- short-circuited W(110)/Pca2_1-Hf0.5Zr0.5O2(001)/W(110) heterostructure, 8 cation planes thick, ordered alloy, bcc W strained to fit the film, abrupt single-domain model, polarization counted from cubic fluorite, with Mg in place of all the outermost cations and 1 O removed for each outermost cation at its top interface, polarized away from the top interface: r²SCAN+rVV10 (remark: not checked against measurements; the film became distorted at an interface) out-of-plane polarization in the film's middle as a share of the bulk's 90 %
- a shorted capacitor of wurtzite Al0.67Sc0.33N (0001) between Mo(110) electrodes, 8 cation planes thick, ordered alloy with zigzag chains of the rarer cation, bcc Mo strained to fit the film, single domain, with 1/3 O added for each outermost cation at its top interface, polarized away from the top interface: r²SCAN+rVV10 (remark: not checked against measurements; an interface reacted) out-of-plane polarization in the film's middle as a share of the bulk's 101 %